Formula, Symmetry, Case, Method, Remark, Result
Ga2Hf, #141, r2SCAN lattice parameters and atomic positions, HSE06 + Boltzmann transport with a constant mean free path, the same calculation in r2SCAN missed its lab check; a component's sign depends on the scattering that is assumed, "ordinary Hall coefficient for B ∥ a and ωcτ ≪ 1 at 295 K (RH < 0 for electrons) 0.369 ×10⁻¹⁰ m³/C; 295 K low-field ordinary Hall coefficient (B along c, electrons negative, holes positive) -0.975 ×10⁻¹⁰ m³/C; orientationally averaged weak-field ordinary Hall coefficient at 295 K -0.079 ×10⁻¹⁰ m³/C"
solid Ga2(C12H18N2O2)(Me)4 (C12H18N2O2 has SMILES CC([O-])=CC(C)=NCCN=C(C)C=C(C)[O-]), -, "molecular crystal (hypothetical), prototype: Al analogue, space group: P-1, f.u. per primitive cell: 1", r2SCAN-D4//rev-vdW-DF2, the same calculation in rev-vdW-DF2 missed its lab check on differences between like compounds, electronic sublimation energy (no vibrational corrections) 145.9 kJ mol⁻¹; solid-to-gas enthalpy change at 298 K 140.4 kJ mol⁻¹; D4 London dispersion contribution to the sublimation energy (no vibrations) 88.8 kJ mol⁻¹
gaseous YOBr⁻, -, "doublet, anion of: bromooxoyttrium", ωB97X-D3(BJ), -, r(Y-O) 1.835 Å; r(Y-Br) 2.724 Å; θ_Br-Y-O 118 °
ClF3 adsorbate on TiN(111) capped with a saturated NH layer in place of the next N layer, -, "coverage 1.08 per nm², reacted: split into F2Cl (on Ti) and F (on Ti), 1 Cl-F bond opened", rev-vdW-DF2, not checked against measurements; an idealized termination, E_ads for reactive adsorption from the gas phase (negative if exothermic) -5.42 eV